formula, symmetry, case, method, remark, result
C12H7CeN2O7, Cc, -, r²SCAN+rVV10, -, "electrons per atom (filled shells, O 2p) 4.6; band centre from the valence band top (filled shells, O 2p) -5.96 eV; electrons per atom (filled shells, N 2p) 3.3; band centre from the valence band top (filled shells, N 2p) -6.08 eV; electrons per atom (filled shells, H 1s) 0.5; band centre from the valence band top (filled shells, H 1s) -8.35 eV"
lanthanum ditelluride, "Pma2, no. 28", electrons in the conduction band, r²SCAN+SOC, "The undoped crystal's own electrons and holes change the coefficient by 10 μV/K or more up to 10²⁰ per cm³ at 300 K, up to 10²⁰ at 600 K and up to 10²¹ at 900 K, and the second set's often at heavier doping and lower temperature too. Those values, of which some even have their sign reversed, hang on the overlap, and on giving electrons and holes the same relaxation time. r2SCAN can close a real gap. HSE06 gives these bands no gap", Seebeck coefficient at 300 K (doping 1e+21 per cm³) -33 μV/K
Hf2IrGa, "P21/m, no. 11", -, r²SCAN, -, field gradient Vzz (Ir) 23.0 ×10²¹ V/m²; field gradient's asymmetry (Ir) 0.23; quadrupole coupling size (Ir) 453 MHz; highest NQR line (Ir) 229 MHz
PtSi(100)/PbBrF(001) Schottky contact, -, -, r²SCAN+rVV10 with HSE06 band edges, this method failed a lab check: a barrier's change between two metals on one substrate, electron barrier 0.82 eV
Gd2Fe2I, "P63/mmc, no. 194", -, r²SCAN, -, universal anisotropy index 0.42
Ba4BiSbO, "I4mm, no. 107", -, HSE06+SOC, -, undoped conductivity over relaxation time (300 K) 1.4e-06 ×10¹⁸ per Ω m s
TaNb14Fe, "P4/mmm, no. 123", -, r²SCAN, -, magnon bandwidth 149 meV
YWC2, "Pnma, no. 62", -, HSE06+SOC, -, "undoped Seebeck coefficient (c, 300 K) -8 μV/K; undoped Seebeck coefficient (c, 600 K) -14 μV/K; undoped Seebeck coefficient (c, 900 K) -23 μV/K"
Ti2Mn5AlB2, "P4/mbm, no. 127", -, r²SCAN+SOC, -, magnetic anisotropy constant 0.49 MJ/m³; magnetic anisotropy energy 0.071 meV per magnetic atom; magnetic anisotropy field 1.4 T; magnetic hardness parameter 0.89; bound on the energy product 155 kJ/m³
BaIr2Zn3, "Cmcm, no. 63", -, r²SCAN, -, quadrupole coupling size (Ir) 743 MHz; highest NQR line (Ir) 378 MHz
Sr2Pd3AuAl4, "P-4m2, no. 115", -, r²SCAN, -, field gradient Vzz (Au) 17.3 ×10²¹ V/m²; field gradient's asymmetry (Au) 0.00
ZrPd6Au, "P4/mmm, no. 123", -, r²SCAN, -, quadrupole coupling size (Au) 21.5 MHz; highest NQR line (Au) 10.7 MHz